crystal	space group	method	result
Ca2Lu2O5	P4/mmm	PBEsol	conduction-band effective mass 0.38 m_e
tetragonal Zr₂N₂O	No. 139	SevenNet-l3i5+D3(BJ) (machine-learned potential)	enthalpy of formation -2.1 eV per atom